Y3Si6N11 (space group P4bm), uniaxially strained by +2% along [001] by mBJ -> calculated minimum direct energy gap 4.053 eV
InGaAs2 (space group P3m1), lattice fixed to that of InGaP2 by HSE06 hybrid DFT -> calculated minimum direct energy gap 0.858 eV; vs experiment: Ga0.5In0.5As (alloy, F-43m): band gap 0.72 eV (polycrystal, 300 K, direct, n = 5e16 to 2.5e18 cm-3, photoconductivity)
SnSiO4 (space group P21) by r2SCAN0 -> calculated minimum direct energy gap 6.138 eV
GeSi2O6 (space group C2), +0.75% (001) biaxial strain by PBE0@PBE -> calculated minimum direct energy gap 7.445 eV
YAlO3 (yttrium orthoaluminate) (space group R32), uniaxially strained by +1.2% along [1-100] by HSE06 hybrid DFT -> calculated minimum direct energy gap 5.937 eV
Mg2OsH6 (space group Fm-3m), +1% (111) biaxial strain by HSE06@PBE -> calculated minimum direct energy gap 4.599 eV
Li2TaNbO6 (space group R3) by DFT (PBE) -> calculated minimum direct energy gap 3.577 eV
SiGe7 (space group P-43m), -1.5% biaxial (001) strain at constant perpendicular cell length by DFT (PBE) -> calculated minimum direct energy gap 0.246 eV
Ba2SrTi3O9 (space group Pm), -1.2% (001) biaxial strain by DFT (PBEsol) -> calculated minimum direct energy gap 2.298 eV
cubic SZO (space group Pm-3m) by PBE0@PBE -> calculated minimum direct energy gap 6.254 eV
PbZnTe2 (space group R3m) by TASK -> calculated minimum direct energy gap 2.358 eV
Li2PdH4 (space group I4/mmm) by DFT (PBEsol) -> calculated minimum direct energy gap 1.990 eV